First-principles data

C2 Cu1 K1 O6 (space group R-3, #148) / r2SCAN / formation enthalpy -1.37 eV/atom
Cl6 K1 Mn1 Tl1 (space group Pc, #7) / r²SCAN+rVV10 / formation enthalpy -1.46 eV/atom
diarsenic trioxide (space group Cc, #9) / r²SCAN+rVV10 / formation enthalpy -1.27 eV/atom; vs experimental value: As2O3 (phase not stated): formation enthalpy = -1.3582 eV/atom (298 K)
technetium tetrachloride (space group Cmmm, #65) / r²SCAN+rVV10 / formation enthalpy -0.98 eV/atom
Cu2 Fe2 S3 Te1 (space group C2, #5) / PBEsol / formation enthalpy -0.25 eV/atom
Mg2TaNi3 (space group P-3m1) / r2SCAN / formation enthalpy -0.15 eV/atom
Na1 Se1 Te1 Y1 (space group P21/m, #11) / HSE06 / formation enthalpy -1.72 eV/atom
Ag1 In1 Se4 Sn1 (space group I-4, #82) / r²SCAN+rVV10 / formation enthalpy -0.46 eV/atom
H4 Mn1 Ti1 (space group R-3m, #166) / r2SCAN / formation enthalpy -0.30 eV/atom
K2 Te3 Ti1 (space group Cmc21, #36) / PBE / formation enthalpy -0.90 eV/atom
YOsIrSi (space group F-43m) / r²SCAN+rVV10 / formation enthalpy -0.27 eV/atom
Ge1 Mg1 Sc1 (space group Pnma, #62) / r2SCAN / formation enthalpy -0.61 eV/atom
Mn2 Po4 Zn1 (space group Fd-3m, #227) / r2SCAN / formation enthalpy -0.24 eV/atom
Ir2 Lu1 (space group R-3m, #166) / PBE / formation enthalpy -0.80 eV/atom
Ca2 Ga1 Mn1 O5 (space group Ima2, #46) / r²SCAN+U+rVV10 / formation enthalpy -2.70 eV/atom
Co4 P3 Th1 (space group P4/mmm, #123) / PBE / formation enthalpy -0.83 eV/atom
NaAlCrF6 (space group P42nm) / r²SCAN+U / formation enthalpy -3.28 eV/atom
Ge2 Ni1 Tm1 (space group Immm, #71) / PBE / formation enthalpy -0.68 eV/atom
hafnium oxysulfide (space group R3m, #160) / PBE / formation enthalpy -2.35 eV/atom
diboron hexahydride (space group C2/m, #12) / optB86b-vdW / formation enthalpy -0.02 eV/atom
B2 Cd1 F2 O3 (space group P31m, #157) / r²SCAN+D4 / formation enthalpy -2.51 eV/atom
LaMg6Zn3 (space group P6/mmm), no spin / r2SCAN / formation enthalpy -0.03 eV/atom
thallium gallium telluride (space group I4/mcm, #140) / r²SCAN+rVV10 / formation enthalpy -0.44 eV/atom
Br3 Eu1 Rb1 (space group Pnma, #62) / r2SCAN / formation enthalpy -2.20 eV/atom